Within harmonic transition-state theory on optB88-vdW//rev-vdW-DF2, the loss of one H atom from adsorbed HCHO to the Ru(0001) surface, leaving HCO* and H*, at a C2H5 precoverage of 5.9 per nm² (simulation cell of 1.02 nm² in the surface plane) (remark: the same calculation in rev-vdW-DF2 missed its lab check on clean surfaces' barriers) is found to have a log₁₀ of the forward rate constant kf (s⁻¹) at 200 °C of 12.2, a log₁₀ of the forward rate constant kf (s⁻¹) at 300 °C of 12.4 and a log₁₀ of the forward rate constant kf (s⁻¹) at 400 °C of 12.6.
Within HISS, the oxygen vacancy with an added hydrogen atom near the interface of amorphous Al2O3 deposited on β-Ga2O3(-201) (at a depth of 3.1 Å in amorphous Al2O3 from interface 1) (remark: one site in one model; a lower structure may be missing; the passivant doesn't stay bonded at the defect; not checked against measurements) is found to have a dissociation energy for release of a free H atom, defect charge q = +2 in both initial and final states of 0.27 eV.
Within r2SCAN on HSE06 geometries, S on C's site next to interstitial H in C [Fd-3m] (charge 0, spin 1/2, about Cs symmetry, nucleus: S with 1 H at 1.28 Å and 4 C at 1.71 to 1.78 Å, part of the defect and with the most spin) is found to have a ³³S nuclear quadrupole coupling constant of -8.98 MHz and an integrated spin magnetization in the atom's Voronoi volume of 0.303 electrons.
Within r²SCAN, a Ga atom (bonded to 5 O; to 4 O without the defect; 2.50 Å from the defect) at an O vacancy (charge +2; the missing O was bonded to 3 Ga; nearest metals Ga at 2.2 Å, Ga at 2.5 Å, Ga at 2.5 Å, Ga at 3.0 Å and Ga at 3.6 Å) in amorphous-phase Ga2O3 (remark: such values missed their lab check; a learned potential made the glass) is found to have a ⁷¹Ga quadrupole coupling constant (C_Q) of -25.0 MHz and an EFG asymmetry parameter η of 0.75.
Within DD-PBE0 on HSE06 geometries, the H–H complex (H_i–H_i) in zircon (ZrSiO4) (charge -1, spin 1/2, about C1 symmetry, nucleus: Zr with 8 O at 2.19 to 2.33 Å and 1 H at 2.31 Å, with the most spin) (remark: hardly checked against measurements for such a metal; this charge is never the stable one; the orbital term is left out, and may be large; the isotropic part lacks core polarization) is found to have a Zr-91 spin-dipolar hyperfine constant A_dip (A∥ = A_iso + 2A_dip) of 22.5 MHz.
Within LAK ΔSCF on r2SCAN geometries, a Hf atom (bonded to 7 O at 1.98 to 2.31 Å; bonded to the added O; 2.7 Å into the monoclinic HfO2(010) from the electrode's outer plane) at interstitial O (1.5 Å outside the electrode's outer plane) in a stack of monoclinic-phase HfO2(010) capacitor with Mo(110) electrodes and 5.6 excess O atoms per nm² (remark: atoms' shifts narrowly missed their lab check; one small model of the interface; the shift's zero is unsure by a few tenths of an eV; the frozen core made Hf's shifts 21% too large in test molecules) is found to have a Hf 4f core-level shift relative to the mean binding energy 3 to 5.5 Å from the metal in defect-free monoclinic HfO2(010) of -0.70 eV.
Within transition-state theory on RPBE//r2SCAN+rVV10, the reaction O-Sn(iPr)(NMe2)2* + H2O → O-Sn(iPr)(NMe2)(OH)* + HNMe2 (co-reactant's ligand exchange; following O-H* + Sn(iPr)(NMe2)3 → O-Sn(iPr)(NMe2)2* + HNMe2; the grafted Sn is bonded to one O of the surface) on SiO2(101) (α-cristobalite, 4.9 single silanols/nm²) (periodic cell with a 1.63 nm² cross section) (remark: r2SCAN+rVV10 missed its lab check on barriers) is found to have a lg(r/s⁻¹) per vacant site for reaction from the gas phase at 300 °C and 1 Torr of 1.7, a lg(r/s⁻¹) per vacant site for reaction from the gas phase at 400 °C and 1 Torr of 1.7, a log10 k for the surface reaction of the adsorbed reactant (k in s⁻¹, 100 °C) of 9.3, a log10 k for the surface reaction of the adsorbed reactant (k in s⁻¹, 200 °C) of 10.0, a log10 k for the surface reaction of the adsorbed reactant (k in s⁻¹, 300 °C) of 10.4 and a log10 k for the surface reaction of the adsorbed reactant (k in s⁻¹, 400 °C) of 10.6.
a Cl adatom on Pt(100) was studied in transition-state theory on r2SCAN+rVV10 (remark: this method missed its lab check on barriers), where its hop frequency per pathway in the easiest direction at 25 °C equals 2.5e+08 s⁻¹, its hop frequency per pathway in the easiest direction at 100 °C equals 1.9e+09 s⁻¹, its hop frequency per pathway in the easiest direction at 250 °C equals 1.8e+10 s⁻¹ and its hop frequency per pathway in the easiest direction at 400 °C equals 6.5e+10 s⁻¹.